Computed values

1. O$_8$Ti$_2$VW (C222): TPSS mean density of states in a window of roughly ±0.4 eV centred on E$_F$ 0.442 states/eV per atom, spin polarization ratio near the Fermi energy 44.13 %, highest spin moment of any atom 1.712 μ_B
2. AsNiRh (P4/nmm), neutral arsenic vacancy, 24-atom cell: r2SCAN meta-GGA (remark: doubtful) mean density of states in a window of roughly ±0.4 eV centred on E$_F$ 0.630 states/eV per atom
3. Si$_2$Ta (P3$_2$12), neutral oxygen interstitial, 27-atom cell: r2SCAN meta-GGA mean density of states in a window of roughly ±0.4 eV centred on E$_F$ 0.264 states/eV per atom
4. AlBaGe (P-6m2), zinc substituting for aluminum, under +2.25% of biaxial strain in the (0001) plane (on the ordered crystal's own axes), 1 in 8: DFT (PBE) mean density of states in a window of roughly ±0.4 eV centred on E$_F$ 0.535 states/eV per atom
5. AuCd$_2$SbTe$_5$ (P3m1): r2SCAN meta-GGA mean density of states in a window of roughly ±0.4 eV centred on E$_F$ 0.424 states/eV per atom
6. Zr5AuSn3 (P63/mcm): DFT (PBE) mean density of states in a window of roughly ±0.4 eV centred on E$_F$ 0.773 states/eV per atom, max. Γ phonon freq. (computed cell) 229.5 1/cm
7. N$_2$Sr (I4/mmm): DFT (PBE) mean density of states in a window of roughly ±0.4 eV centred on E$_F$ 0.537 states/eV per atom
8. Pt2AuGa3 (C2): DFT (PBEsol) (remark: doubtful: the k-mesh, or the interpolation on it, may be too coarse) mean density of states in a window of roughly ±0.4 eV centred on E$_F$ 0.344 states/eV per atom
9. C15b Cu$_4$MgSn, aluminum substituting for magnesium, 1 in 4: DFT (PBEsol) mean density of states in a window of roughly ±0.4 eV centred on E$_F$ 0.174 states/eV per atom
10. Si$_8$Ti$_3$W (Pm), aluminum substituting for silicon (next to 4 Si and 4 Ti), 1 in 32: DFT (PBE) mean density of states in a window of roughly ±0.4 eV centred on E$_F$ 0.404 states/eV per atom
11. BaNb$_2$O$_6$Pb (Fm-3m), neutral hydrogen interstitial, 30-atom cell: r2SCAN meta-GGA mean density of states in a window of roughly ±0.4 eV centred on E$_F$ 0.258 states/eV per atom
12. NbSiC2 (Cm), Sb substituting for Si (site 2 of 2), under +1.2% of biaxial strain in the (11-20) plane (on the ordered crystal's own axes), 25% Sb: r2SCAN meta-GGA mean density of states in a window of roughly ±0.4 eV centred on E$_F$ 0.300 states/eV per atom
13. ZrTe2 (P-3m1), neutral Zr interstitial, under -0.75% of biaxial strain in the (0001) plane, 27-atom cell: PBE+D3(BJ) mean density of states in a window of roughly ±0.4 eV centred on E$_F$ 0.416 states/eV per atom
14. Si$_4$TaTi (Amm2): DFT-LDA mean density of states in a window of roughly ±0.4 eV centred on E$_F$ 0.428 states/eV per atom
15. Al (Fm-3m): DFT-LDA mean density of states in a window of roughly ±0.4 eV centred on E$_F$ 0.404 states/eV per atom, Hill shear modulus 29.36 GPa, Young's modulus E in the Hill approximation 78.76 GPa, elastic constant C$_{11}$ 114.3 GPa, elastic constant C$_{12}$ 67.08 GPa, elastic constant C$_{44}$ 33.94 GPa [expt.: shear modulus 24.5 GPa (annealed), Young's modulus 70 GPa (fcc), C11 108.2 GPa (fcc), C12 61.3 GPa (fcc), C44 28.2 GPa (300 K)]
16. AsCuEu (P6$_3$/mmc), neutral arsenic vacancy, 24-atom cell: DFT-LDA (remark: doubtful) mean density of states in a window of roughly ±0.4 eV centred on E$_F$ 1.351 states/eV per atom, spin polarization ratio near the Fermi energy 74.11 %
17. β-As$_2$BaZn$_2$ (I4/mmm), phosphorus substituting for arsenic, 1 in 10: vdW-DF mean density of states in a window of roughly ±0.4 eV centred on E$_F$ 0.039 states/eV per atom
18. GaAl2As3 (C2/m), neutral As-on-Ga antisite, 30-atom cell: DFT (PBEsol) mean density of states in a window of roughly ±0.4 eV centred on E$_F$ 0.415 states/eV per atom
19. AsGa$_2$N (R3m), carbon substituting for nitrogen, 1 in 7: r2SCAN meta-GGA mean density of states in a window of roughly ±0.4 eV centred on E$_F$ 0.110 states/eV per atom
20. rock-salt InN (Fm-3m), neutral N interstitial, 32-atom cell: DFT (PBEsol) (remark: doubtful) mean density of states in a window of roughly ±0.4 eV centred on E$_F$ 0.133 states/eV per atom
21. HfSe$_2$Te$_2$Zr (P2/m): DFT-LDA mean density of states in a window of roughly ±0.4 eV centred on E$_F$ 0.260 states/eV per atom
22. NbO$_8$Ta$_2$V (C222): DFT (PBEsol) mean density of states in a window of roughly ±0.4 eV centred on E$_F$ 0.448 states/eV per atom, spin polarization ratio near the Fermi energy 57.77 %, highest spin moment of any atom 2.274 μ_B
23. CSi$_3$ (P-4m2), cobalt substituting for silicon (next to 2 C), 1 in 24: WC mean density of states in a window of roughly ±0.4 eV centred on E$_F$ 0.248 states/eV per atom, spin polarization ratio near the Fermi energy -13.40 %, net μ$_{spin}$ per cell 0.986 μ_B, highest spin moment of any atom 0.597 μ_B
24. AuCuSn$_2$ (P312), silver substituting for copper (site 1 of 3), 16.7% Ag: r2SCAN+D3(BJ) mean density of states in a window of roughly ±0.4 eV centred on E$_F$ 0.332 states/eV per atom